polar orthorhombic HfO<sub>2</sub> (space group Pca2_1) with 3.12% of the cations replaced by Ca and 3.12% by Mo, fully relaxed, one Hf<sub>30</sub>CaMoO<sub>64</sub> special quasirandom structure (SQS), single-domain, x_1 along the long axis and x_3 along P, with P referenced to fluorite
functional: HSE06
remark: not checked against measurements
piezoelectric strain constant d<sub>33</sub>: -1.9 pm/V
piezoelectric strain constant d<sub>31</sub>: -8.6 pm/V
piezoelectric strain constant d<sub>32</sub>: -1.5 pm/V
piezoelectric strain constant d<sub>15</sub>: -5.6 pm/V
piezoelectric strain constant d<sub>24</sub>: 6.0 pm/V
film piezoelectric modulus d33,f under substrate clamping, along c: -4.10 pm/V